Simulation summary

1. monoclinic zirconia, pair made of silicon substituting for zirconium and a vacant oxygen site, charge +1, spin 1/2, on the O site with 3 Zr at a mean 2.09 Å, about C1 symmetry, nucleus: O with 3 Zr at 2.05 to 2.13 Å, 3.49 Å from the atom with the most spin: HSE06 (remark: this charge is never the stable one) ¹⁷O principal hyperfine coupling constant (smallest in magnitude) -5.60 MHz, ¹⁷O principal hyperfine coupling constant (middle by magnitude) -5.81 MHz, ¹⁷O A-tensor eigenvalue of largest magnitude -16.4 MHz, core-polarization contribution to the ¹⁷O isotropic hyperfine coupling constant 2.30 MHz
2. α-quartz SiO2 [P3221], Ga on Si's site next to interstitial Na, charge +1, spin 1/2, about C1 symmetry, nucleus: O with 1 Si at 1.70 Å and 1 Ga at 1.97 Å, with the most spin: HSE06 (remark: HSE06, which gave the structure, may spread the hole too far) ¹⁷O principal hyperfine coupling constant (smallest in magnitude) 75.4 MHz, ¹⁷O principal hyperfine coupling constant (middle by magnitude) 76.8 MHz, ¹⁷O A-tensor eigenvalue of largest magnitude -299 MHz, core-polarization contribution to the ¹⁷O isotropic hyperfine coupling constant 105 MHz
3. α-Al2O3 [R-3c], Zn on Al's site next to interstitial H, charge +1, spin 1/2, about C1 symmetry, nucleus: O with 3 Al at 1.87 to 1.90 Å and 1 Zn at 2.23 Å, 2.63 Å from the atom with the most spin: HSE06 ¹⁷O principal hyperfine coupling constant (smallest in magnitude) 0.00 MHz, ¹⁷O principal hyperfine coupling constant (middle by magnitude) -0.21 MHz, ¹⁷O A-tensor eigenvalue of largest magnitude -19.7 MHz, core-polarization contribution to the ¹⁷O isotropic hyperfine coupling constant 5.21 MHz
4. HfZrO4 [Pc], Mn on Hf's site, polar orthorhombic phase, Hf and Zr in alternate (001) planes, charge 0, spin 3/2, about C1 symmetry, nucleus: O with 1 Mn at 1.92 Å, 1 Hf at 2.23 Å and 1 Zr at 2.24 Å, 1.92 Å from the atom with the most spin: HSE06 ¹⁷O principal hyperfine coupling constant (smallest in magnitude) -2.54 MHz, ¹⁷O principal hyperfine coupling constant (middle by magnitude) -6.14 MHz, ¹⁷O A-tensor eigenvalue of largest magnitude 11.4 MHz, core-polarization contribution to the ¹⁷O isotropic hyperfine coupling constant -0.58 MHz